Computed values

We ran HSE06+D3(BJ) on a 2D slab of BiSbSe3 (two monolayers stacked with a 180° twist, selenium above antimony) and found that its calculated E_g (direct) is 0.787 eV.
We ran HSE06@PBE on a 2D slab of ordered In0.5Ga0.5Te (two monolayers stacked with a 180° twist, tellurium above indium) and found that its calculated E_g (direct) is 1.487 eV.
We ran HSE06 on a 2D slab of InSbSe2Te (two monolayers stacked with a 180° twist, tellurium above selenium) and found that its calculated E_g (direct) is 0.719 eV.
We ran HSEsol on a sheet of SnS2 (two layers, parallel, S over S) and found that its calculated E_g (direct) is 2.522 eV.
We ran LDA on a 2D slab of molybdenum ditelluride and found that its calculated E_g (direct) is 1.117 eV.
We ran rVV10 on a sheet of SnSb2Te4 (two layers, turned 180°, Te over Te) and found that its calculated E_g (direct) is 0.626 eV.
When a 2D slab of GeSSe is calculated with r²SCAN+D3(BJ), the calculated E_g (direct) is 1.012 eV.
We ran r²SCAN on a sheet of MoSeTe (two layers, parallel, Te over a hollow) and found that its calculated E_g (direct) is 0.783 eV.
We ran rev-vdW-DF2 on a 2D slab of lead bismuth telluride PbBi2Te4 and found that its calculated E_g (direct) is 1.265 eV.
We ran r²SCAN+rVV10 on a 2D slab of indium monotelluride (180°-twisted bilayer with Te in the hollow position) and found that its calculated E_g (direct) is 1.361 eV.
When a 2D slab of BiSbSeTe2 (two monolayers in the same orientation, tellurium above tellurium) is calculated with PBEsol+D3, the calculated E_g (direct) is 0.747 eV.
When a 2D slab of ordered In0.5Ga0.5Se is calculated with r²SCAN+rVV10, the calculated E_g (direct) is 2.122 eV.
When a sheet of Al2SeS (two layers, turned 180°, Se over S) is calculated with HSE06, the calculated E_g (direct) is 3.334 eV.
When a sheet of PtS2 is calculated with PBE+D3(BJ), the calculated E_g (direct) is 1.931 eV.
We ran HSE06@PBE on a 2D slab of cadmium(II) chloride (two monolayers in the same orientation, chlorine above chlorine) and found that its calculated E_g (direct) is 5.151 eV.
We ran PBEsol+D3(BJ) on a 2D slab of ordered InSe0.5S0.5 (untwisted bilayer, S facing a hollow of the other layer) and found that its calculated E_g (direct) is 1.379 eV.
We ran HSEsol on a 2D slab of bismuth(III) telluride (2L, θ = 180°, Te aligned over a deeper Te atom) and found that its calculated E_g (direct) is 0.969 eV.
When a 2D slab of ZrSSe (parallel-stacked bilayer, S on top of Se) is calculated with GGA-PBE, the calculated E_g (direct) is 1.152 eV.
We ran PBE+D4 on a 2D slab of gallium(II) sulfide (180°-twisted bilayer with S in the hollow position) and found that its calculated E_g (direct) is 2.124 eV.
When a 2D slab of titanium diselenide (two monolayers stacked with a 180° twist, selenium above titanium) is calculated with GGA-PBE, the calculated E_g (direct) is 0.679 eV.
When a 2D slab of ordered GaTe0.5Se0.5 (untwisted bilayer, Te facing a hollow of the other layer) is calculated with HSE06@PBE, the calculated E_g (direct) is 1.654 eV.
We ran HSE06@PBE on a sheet of WSeTe (two layers, parallel, Te over Se) and found that its calculated E_g (direct) is 1.559 eV.
When a 2D slab of lead(II) iodide (double layer, interlayer rotation 180°, I–I eclipsed across the interface) is calculated with HSE03, the calculated E_g (direct) is 3.190 eV.
We ran HSE06 on a 2D slab of platinum diselenide (parallel-stacked bilayer, Se on top of Pt) and found that its calculated E_g (direct) is 1.688 eV.
When a 2D slab of molybdenum diselenide (180°-twisted bilayer with Se in the hollow position) is calculated with HSE06, the calculated E_g (direct) is 2.098 eV.